{"compound": "InGaZnO₄ with an amorphous structure", "system": "O atom (of a hydroxyl; neighbours Ga at 2.11 Å (which has 5 O), Zn at 2.11 Å (6 O), In at 2.19 Å (5 O); H at 0.969 Å; 0.97 Å from the defect) at interstitial H (charge +1; as a hydroxyl; nearest metals Ga at 2.6 Å, In at 2.6 Å, Zn at 2.6 Å, Zn at 2.9 Å and Ga at 3.2 Å), broadening of 1 eV, energy axis shifted so the ZnO peak matches experiment", "method": "r²SCAN with a full core hole", "remark": "not checked against measurements; a learned potential made the glass; includes a lasting rearrangement of the glass", "peak cross-section of the O K-edge absorption (1st of 2 peaks) [Mb]": 1.78, "peak cross-section of the O K-edge absorption (2nd of 2 peaks) [Mb]": 0.74}